| formula | space group | system | method | remark | result |
|---|---|---|---|---|---|
| SrNiSi3 | I4mm | r2SCAN structure | r2SCAN | - | ballistic conductance per unit area across the (001) plane 0.348 ×10¹⁵ S/m²; ballistic conductance per unit area across the (100) plane 0.527 ×10¹⁵ S/m²; ballistic conductance per unit area across the (110) plane 0.539 ×10¹⁵ S/m²; ballistic conductance per unit area across the (101) plane 0.513 ×10¹⁵ S/m²; ballistic conductance per unit area across the (111) plane 0.531 ×10¹⁵ S/m² |
| LiPtGa2 | Fm-3m | r2SCAN structure | PBEsol | - | ballistic conductance per unit area across the (001) plane 0.680 ×10¹⁵ S/m²; ballistic conductance per unit area across the (110) plane 0.665 ×10¹⁵ S/m²; ballistic conductance per unit area across the (111) plane 0.687 ×10¹⁵ S/m² |
| LaTe3 | Cmcm | r2SCAN structure, axes a < c < b | HSE06 | without dispersion, so weakly bound layers or chains may lie too far apart | ballistic conductance per unit area across the (001) plane 0.470 ×10¹⁵ S/m²; ballistic conductance per unit area across the (100) plane 0.470 ×10¹⁵ S/m²; ballistic conductance per unit area across the (010) plane 0.0217 ×10¹⁵ S/m²; ballistic conductance per unit area across the (110) plane 0.464 ×10¹⁵ S/m²; ballistic conductance per unit area across the (101) plane 0.391 ×10¹⁵ S/m²; ballistic conductance per unit area across the (011) plane 0.464 ×10¹⁵ S/m² |
| LiPdIn2 | Fm-3m | r2SCAN structure | r2SCAN | - | ballistic conductance per unit area across the (001) plane 0.603 ×10¹⁵ S/m²; ballistic conductance per unit area across the (110) plane 0.614 ×10¹⁵ S/m²; ballistic conductance per unit area across the (111) plane 0.640 ×10¹⁵ S/m² |
| LiAg2Ge | Fm-3m | - | RPBE | not checked against measurements | ballistic conductance per unit area across the (001) plane 0.569 ×10¹⁵ S/m²; ballistic conductance per unit area across the (110) plane 0.573 ×10¹⁵ S/m²; ballistic conductance per unit area across the (111) plane 0.579 ×10¹⁵ S/m²; direction-averaged specific Sharvin conductance 0.573 ×10¹⁵ S/m² |
| Li2PtH2 | Immm | r2SCAN structure, axes a < b < c | PBEsol | - | ballistic conductance per unit area across the (111) plane 0.363 ×10¹⁵ S/m² |
| A15 Mo3Os | - | r2SCAN structure | LAK | - | ballistic conductance per unit area across the (001) plane 0.844 ×10¹⁵ S/m²; ballistic conductance per unit area across the (110) plane 0.885 ×10¹⁵ S/m²; ballistic conductance per unit area across the (111) plane 0.911 ×10¹⁵ S/m² |
| CaPtAs | I41md | r2SCAN structure | r2SCAN | - | ballistic conductance per unit area across the (001) plane 0.170 ×10¹⁵ S/m²; ballistic conductance per unit area across the (100) plane 0.328 ×10¹⁵ S/m²; ballistic conductance per unit area across the (110) plane 0.368 ×10¹⁵ S/m²; ballistic conductance per unit area across the (101) plane 0.328 ×10¹⁵ S/m²; ballistic conductance per unit area across the (111) plane 0.367 ×10¹⁵ S/m² |